Calculated properties

Ba3V2O8 (space group R-3m), +0.5% uniaxial strain along [1-100] by HSE06 -> computed band gap 5.33 eV; vs measured: unstrained Ba3V2O8 (rhombohedral, R-3m): optical gap = 4.0 eV (fundamental absorption boundary, optical absorption)
BaOsSbO6 (space group P312) by r²SCAN -> net moment 0.33 μB/atom
tetragonal InPt3 (space group I4/mmm), ε_[110] = +0.8%, uniaxial by r²SCAN+D3(BJ)-ATM+SOC -> density of states within about 0.2 eV of the Fermi level 0.772 states/eV per atom, mean Fermi velocity 3.238 10⁵ m/s
monoclinic C4H8Cl2N8Zn (space group P2_1/c), under an applied pressure of 3 GPa by r²SCAN+D3(BJ) -> longest distance from Cl to its first shell of neighbours 2.491 Å, change in volume -12.78 %
rhombohedral AlB4NP4 (space group R3m), under an applied pressure of 10 GPa by PET-OMat-S (machine-learned potential) -> volume 11.1 Å³/atom
hexagonal GaNiPtSc (space group P6_3mc) by PBEsol -> volume 15.4 Å³/atom
CdSiSbAs (space group I212121) by PBE0 -> computed band gap 1.39 eV
trigonal Al2N2TaTi3 (space group P-3m1), P-3m1 ordered phase, 0% dissimilar pairs by r²SCAN -> density 6.371 g/cm³, mean distance to the nearest neighbour 2.287 Å, lattice constant a 2.971 Å, lattice constant c 27.72 Å